Computed values

At the SevenNet-0 (machine-learned potential) level, Co<sub>2</sub>AlNi<sub>2</sub> [C2/m] shows a ΔH<sub>f</sub> of -0.3 eV/atom. According to PBEsol, Hf<sub>3</sub>Pd [P4/mmm] (remark: without LO-TO splitting) has a highest phonon wavenumber at q = 0 (without LO–TO splitting) of 159 cm-1. At the HSE06 level, ordered Mg<sub>0.5</sub>Cd<sub>0.5</sub>Se [P-4m2] ((001) biaxial strain, ε<sub>∥</sub> = -3.6%, ε<sub>⊥</sub> = 0) shows a calculated band gap E<sub>g</sub> of 2.7 eV. According to BLYP, BaVN3 [Cmcm] (at 16 GPa) has a calculated band gap E<sub>g</sub> of 0.0 eV. At the r²SCAN+rVV10 level, ZrW<sub>2</sub>S<sub>5</sub>Se [Cm] (biaxial ε<sub>∥</sub> = +0.75%, (001) plane) shows a calculated band gap E<sub>g</sub> of 0.0 eV. At the r²SCAN level, ZnS [P3m1] (+2.4% biaxial strain in the (0001) plane, other dimensions held) shows a calculated minimum direct energy gap of 2.489 eV. As measured, unstrained ZnS (zincblende, F-43m) has a band gap of 3.7 eV (300 K). According to MACE-MPA-0 (machine-learned potential), InGa3Sb3As [Pmm2] (+1.5% uniaxial strain along [100], other dimensions held) has a wavenumber of the lowest-lying optical phonon at the Brillouin zone centre (negative if imaginary) of 45.41 cm-1. At the MS2 level, RbKAuP [P2<sub>1</sub>/m] shows a ΔH<sub>f</sub> of -0.4 eV/atom. According to SCAN, ordered PbCdS<sub>1.5</sub>Te<sub>0.5</sub> [Cm] (remark: doubtful: it includes the strain energy of another functional's geometry) has a ΔH<sub>f</sub> of -0.5 eV/atom. According to PBEsol on HSE06 bands with spin–orbit coupling, K2LiSb [R3m] has an electron mobility averaged over all directions at 300 K of 243.1 cm² V⁻¹ s⁻¹, an electron mobility in the ab plane at 300 K of 248.0 cm² V⁻¹ s⁻¹, an electron mobility parallel to c at 300 K of 233.4 cm² V⁻¹ s⁻¹, a hole mobility at 300 K averaged over x, y and z of 21.16 cm² V⁻¹ s⁻¹, a hole mobility in the ab plane at 300 K of 30.71 cm² V⁻¹ s⁻¹ and a hole mobility parallel to c at T = 300 K of 2.066 cm² V⁻¹ s⁻¹. At the HSE06 level, Ag<sub>2</sub>ZnBr<sub>4</sub> [I-4] shows an elastic Debye temperature θ<sub>D</sub> of 115.0 K. According to PET-MAD-S 1.6 (machine-learned potential), SrBi<sub>2</sub>O<sub>6</sub> [P-31m] ((10-10) biaxial strain, ε<sub>∥</sub> = +4.5%, ε<sub>⊥</sub> = 0) (remark: without LO-TO splitting) has a highest phonon wavenumber at q = 0 (without LO–TO splitting) of 534 cm-1. At the PET-OMat-S (machine-learned potential) level, ordered In<sub>0.75</sub>Ga<sub>0.25</sub>Sb<sub>0.25</sub>As<sub>0.75</sub> [Amm2] shows a cell volume per atom of 30 Å³ per atom. At the PBEsol+DMFT level, ZrMoZn<sub>6</sub> [P4/mmm] shows a largest local d moment surviving at long times in the paramagnet of 0.306 μ_B, a max. instantaneous d moment of 1.803 μ_B and a mass enhancement m*/m of 1.096. According to HSE06, Al8P4As3Sb [P3m1] (-0.75% uniaxial strain along [11-20]) has a calculated band gap E<sub>g</sub> of 0.9 eV. At the TM level, Zr<sub>2</sub>AgIn [Pmm2] (remark: doubtful: it includes the strain energy of another functional's geometry) shows a ΔH<sub>f</sub> of -0.2 eV/atom. At the r²SCAN level, ordered TiIn<sub>0.5</sub>Al<sub>1.5</sub> [Cmmm] shows a cell volume per atom of 17 Å³ per atom. According to GAM, CaAuSi [P4/nmm] (on the lattice of CaRhSi) has a N(E) within ~0.2 eV of E<sub>F</sub> of 0.499 states/eV per atom. At the mBEEF level, Nb6CN5 [P-3m1] shows a N(E) within ~0.4 eV of E<sub>F</sub> of 0.410 states/eV per atom. According to LDA, MoCoNi2Al2 [I4/mmm] has a total magnetic moment per atom of 0.0 μ_B/atom. According to r²SCAN+SOC, CsAgAsCl<sub>6</sub> [C2] (+0.5% uniaxial strain parallel to [001]) has a cell volume per atom of 34 Å³ per atom. According to LDA (VWN), SrAg2In [F-43m] has a calculated band gap E<sub>g</sub> of 0.0 eV. According to SevenNet-l3i5 (machine-learned potential), Ba<sub>2</sub>TlNbO<sub>6</sub> [Fm-3m] has a longitudinal acoustic velocity (polycrystalline average) of 5.155 km/s, a transverse sound velocity v<sub>t</sub> of the polycrystalline aggregate of 2.729 km/s and an elastic Debye temperature θ<sub>D</sub> of 362.5 K. According to WC, ordered Al<sub>0.25</sub>Sc<sub>0.25</sub>In<sub>0.5</sub>N [P2/m] (remark: doubtful: it includes the strain energy of another functional's geometry) has a ΔH<sub>f</sub> of -0.7 eV/atom.